DFT results

| crystal | space group | case | theory | remark | result |
|---|---|---|---|---|---|
| a-SiO₂ with 4.1 surface OH sites per nm² | - | band of the antisymmetric Si-Cl stretch of Cl bonded to Si (the lower in wavenumber of 2 such; one mode per cell) at the reacting site after the step O-H* + SiCl4 → O-SiCl3* + HCl, A_cell = 1.5 nm² | DFT-PBEsol | not checked against measurements; one small patch, and a learned potential made the glass; another conformer than in r2SCAN+rVV10; the product may have lower forms | out-of-plane IR intensity per cell 44 km/mol |
| 4H-silicon carbide | P6₃mc | V_Si–S_C pair, 4H polytype, charge -1, spin 1/2, on the hexagonal site of C and the quasi-cubic site of Si, about C1 symmetry, nucleus: Si with 4 C at 1.84 to 1.91 Å, 1.84 Å from the atom with the most spin | DFT-HSE06 | - | atomic spin population (Voronoi partitioning) 0.005 electrons; l = 0 projected spin population in the atom's PAW sphere -0.004 electrons; spin-up minus spin-down p occupation in the atom's PAW sphere -0.010 electrons; d-orbital spin population in the atom's PAW sphere 0.011 electrons |
| W (tungsten) | Im-3m | periodically ordered alloy containing 1 Ca_W per 16 W lattice sites, charge-neutral W₁₅Ca cell with Pm-3m symmetry, uniaxial tensile loading along [100], all other stress components relaxed to zero | DFT-PBEsol | - | true stress at 1% tensile strain 3.55 GPa; true stress at 2.5% tensile strain 8.42 GPa; true stress at 5% tensile strain 15.5 GPa; true stress at 7.5% tensile strain 21.1 GPa; true stress at 10% tensile strain 24.5 GPa; true stress at 12.5% tensile strain 26.4 GPa |
| hydroxylated (-111) face of monoclinic-phase HfO₂ with singly coordinated OH at 2.3 nm⁻² and bridging OH at 2.3 nm⁻² | - | band of the symmetric C-H stretch of CH3 bonded to Al (one mode per cell) at the reacting site after the step O-H* + AlMe3 → O-AlMe2* + CH4, A_cell = 1.3 nm² | rev-vdW-DF2 | such values missed their lab check in r2SCAN+rVV10; the product may have lower forms | harmonic wavenumber 2916 1/cm |
| a-In-Zn-O (cation ratio In:Zn = 1:2) | - | O atom (bonded to 2 In and 2 Zn; 2.15 Å from the defect) at an O vacancy (charge +2; the missing O was bonded to 1 In and 3 Zn; nearest metals Zn at 2.0 Å, Zn at 2.1 Å, Zn at 2.5 Å, In at 2.8 Å and In at 2.9 Å) | HSE06 on r2SCAN geometries | such values missed their lab check; a learned potential made the glass; includes a lasting rearrangement of the glass | C_Q(¹⁷O) 3.15 MHz |
| F interface diffusion at the W(110) ∥ TiN(111) CSL interface (N termination) | - | domain-matched at 14:13 surface unit cells, 0.8° twist, TiN carrying strains of 0.8% and -2.2% | DFT-r2SCAN | this method missed its lab check; an idealized interface; metastable, as the host can rebuild around the defect | relative energy of interstitial F, referenced to the most stable F state there 1.26 eV |
| perovskite BaTiO3 with 1 Zn for Ti and 2 La for Ba in 8 formula units | - | lowest arrangement found, stress-free, space group Cm, pseudocubic axes a ≤ b ≤ c | PBEsol on r2SCAN+rVV10 geometries | not checked against measurements | mean Born effective charge Z*aa of Ba 2.80 e; mean Born charge of barium in the b direction 2.86 e; avg. Ba Born effective charge (BEC, cc component) 2.86 e; mean Born effective charge Z*aa of La 4.45 e; mean Born charge of lanthanum in the b direction 4.22 e; avg. La Born effective charge (BEC, cc component) 4.22 e |
| a-In-Zn-O (cation ratio In:Zn = 1:1) | - | O atom (bonded to 3 In and 1 Zn; to 3 In without the defect; 3.56 Å from the defect) at an O vacancy (charge +2; the missing O was bonded to 4 In; nearest metals In at 1.7 Å, In at 2.5 Å, In at 2.7 Å, In at 2.7 Å and Zn at 3.5 Å) | DFT-r2SCAN | not checked against measurements; a learned potential made the glass; the structure isn't a minimum in HSE06; without the cell's charged background, about 0.2 eV higher per unit of positive charge; with the core hole its sign may differ | O 1s binding energy shift without final-state effects, relative to the O average in the defect-free film 0.25 eV; change in the atom's initial-state O 1s binding energy on introducing the defect 0.32 eV |
| reaction Pt(CH3)2(cod)* + O* → Pt(CH2)(CH3)(cod)* + OH* on Pt(111) | - | cod: 1,5-cyclooctadiene | harmonic transition-state theory on r2SCAN+rVV10//rev-vdW-DF2 | the same calculation in rev-vdW-DF2 missed its lab check on barriers; an adsorbate's ring lies on the surface, and has nearly left its metal; a lower path, on which other bonds change too, may exist; a much lower path may exist | log10 of the reverse reaction rate per site in s⁻¹ at unit coverages and 300 °C -2.9 |
| clean In₀.₅Ga₀.₅As(110) slab | - | surface Ga atom (bonded to 3 As, and to Cl of the adsorbate; 0.4 Å below the adsorbate-free surface's top heavy atom) beside reacted SiH2Cl2 (split into ClH2Si (on As) and Cl (on Ga)), areal coverage of 0.69 per square nanometer | r2SCAN ΔSCF on r2SCAN+rVV10 geometries | its lab check passed, but had no case like this; the alloy is an ordered stand-in; its calibration, in a metal, may not carry over; other products may be lower | EB(Ga 2p3/2) (adsorbate-free surface E_vac = 0, calibrated to one experimental line) 1121.90 eV |
| N adatom on clean Cu(110) | - | surface concentration 0.93E14 cm-2 | RPBE | - | shortest N_ads–Cu_surf bond distance 1.98 Å |
| amorphous phase of In-Ga-Zn-O with 2:3:1 cation stoichiometry | - | H atom (neighbours Ga at 1.67 Å (which has 4 O), In at 1.88 Å (4 O); nearest O at 2.36 and 2.43 Å) at interstitial H (charge -1; as H on metal; nearest metals Ga at 1.7 Å, In at 1.9 Å, Ga at 2.8 Å, Ga at 3.0 Å and Ga at 3.0 Å) | HSE06 on r2SCAN geometries | such values missed their lab check, which had only other elements; a learned potential made the glass; usually not the lowest form at this charge | electric quadrupole coupling constant C_Q of the ²H nucleus 0.072 MHz; asymmetry parameter of the nuclear quadrupole interaction 0.32 |
| gaseous In(NH2)2Cl | - | - | ωB97X-D3(BJ) | - | electric dipole magnitude 3.51 D |
| the reaction H2O* + F* → HF* + OH* on Mo(321) precovered with 10.8 F per nm² | - | 1.11 nm² cell | optB88-vdW//rev-vdW-DF2 | the same calculation in rev-vdW-DF2 missed its lab check on clean surfaces' barriers | reaction barrier referenced to the separately adsorbed reactants 0.31 eV; reverse barrier height, Eb,rev, from products at infinite separation on the surface 0.38 eV |
| AlN (aluminum nitride) | - | Zn_Al–Y_Al pair, charge +1, spin 1, about C1 symmetry, nucleus: N with 3 Al at 1.86 to 1.90 Å and 1 Zn at 1.93 Å, 2.95 Å from the atom with the most spin | r2SCAN on HSE06 geometries | - | CQ(¹⁴N) 1.86 MHz; atomic spin population (Voronoi partitioning) 0.208 electrons |
| bare (010) β-Ga₂O₃ | - | Cl atom (in Cl3Zr; bonded to Zr, and to Ga of the surface; one of 2 alike) of reacted ZrCl4 (split into Cl3Zr (on Ga and O) and Cl (on Ga)), areal coverage of 0.73 per square nanometer | r2SCAN ΔSCF on r2SCAN+rVV10 geometries | not checked against measurements; the surface is metastable, as it has a lower form; other products may be lower | ΔBE(Cl 2p3/2) vs. Cl bonded to Zr in ZrCl₄(g) -1.33 eV; initial-state component of the Cl 2p3/2 binding energy shift with respect to Cl bound to Zr in gaseous ZrCl₄ -0.23 eV; final-state effect on the Cl 2p3/2 core-electron binding energy shift from Cl bonded to Zr in gaseous ZrCl₄ -1.10 eV |
| the reaction Si3H8* → SiH3SiH2SiH2* + H* on Si-terminated Mo3Si(110) precovered with 8.9 Cl per nm² | - | 1.35 nm² cell | rev-vdW-DF2 | this method missed its lab check on clean surfaces' barriers; the barrier may be too high, as the path starts above the reactants' lowest state; the saddle has no imaginary mode on a rigid slab; the layer rearranges into a higher form than its reference, and a lower one may exist; the barrier may be too low, as DFT didn't follow the whole path; it binds differently on the clean surface | ETS(covered) − ETS(clean), both relative to the gas phase 3.15 eV |
| reaction IrCp(CO)2* → IrCp(CO)* + CO* on Ir(211) precovered with 7.7 O per nm² | - | lateral cell area: 1.82 nm² | harmonic transition-state theory on optB88-vdW//rev-vdW-DF2 | the same calculation in rev-vdW-DF2 missed its lab check on clean surfaces' barriers; may be too fast, as any rise to the separated fragments isn't counted | log10 of the reactive sticking coefficient at 300 °C, neglecting site blocking by the layer 0.0 |
| an O vacancy near the interface of amorphous Al2O3 on amorphous SiO2 | - | 2.6 Å into the amorphous Al2O3 from interface 1 | TASK | one site in one model; a metastable level in HSE06; the glass itself may hold the carrier; includes a wider rearrangement of the stack; the same calculation in HSE06 missed its lab check | thermodynamic transition level ε(0/-1) relative to the valence band maximum of amorphous Al₂O₃ 5.17 eV |
| zinc substituting for silicon near the interface of amorphous SiO₂ on amorphous InGaZnO₄, model 2 | - | 5.7 Å from interface 2 in a-SiO₂, coordinated by 4 O | DFT-HSE06 | one site in one model; this method missed its lab check | Fermi-contact term A_iso for O-17, atom of highest spin density, q = -1 -53.2 MHz |
| bare (0001) β-Si₃N₄ | - | surface N atom (bonded to 2 Si, and to B of the adsorbate; 0.2 Å below the adsorbate-free surface's top heavy atom) beside reacted BF3 (split into BF2 (on N and Si) and F (on Si)), areal coverage of 0.67 per square nanometer | HSE06 ΔSCF on r2SCAN+rVV10 geometries | its lab check passed, but had no case like this; the surface is metastable, as it has a lower form; other products may be lower | EB(N 1s) (adsorbate-free surface E_vac = 0, calibrated to one experimental line) 404.36 eV; N 1s binding energy shift relative to the substrate peak 1.70 eV |
| reactant complex of the gas-phase abstraction Rh(EtCp)(chd) + CH3 → Rh(cyclo[CH2CHCHCHCHCH])(EtCp) + CH4 | - | doublet; chd: 1,3-cyclohexadiene | r2SCAN-D4//ωB97X-D3(BJ) | not checked against measurements | enthalpy minus the summed enthalpies of the isolated reactants, all at 298 K -2.2 kJ mol⁻¹ |
| silicon-doped wurtzite AlN (6.25% of the cation sites) with 2.08% compensating cation vacancies | - | (0001) film, -2% biaxial strain, Al₄₄Si₃N₄₈ SQS cell, homogeneous polarization switching via the h-BN-like structure | HSE06 on r2SCAN+rVV10 geometries | - | computed band gap (at the transition state) 4.71 eV |
| amorphous phase of In-Ga-Zn-O with 1:4:1 cation stoichiometry | - | Ga atom (bonded to 5 O; 3.92 Å from the defect) at interstitial H (charge -1; as a hydroxyl; nearest metals Ga at 2.5 Å, Zn at 2.7 Å, In at 2.7 Å, Ga at 3.0 Å and In at 3.0 Å) | DFT-r2SCAN | such values missed their lab check; a learned potential made the glass; it may ionize in a larger cell; metals trap two of the electrons, and in HSE06 such forms are almost never as stable as charge +1; includes a lasting rearrangement of the glass | ⁷¹Ga QCC (C_Q) -18.8 MHz; asymmetry parameter of the nuclear quadrupole interaction 0.22 |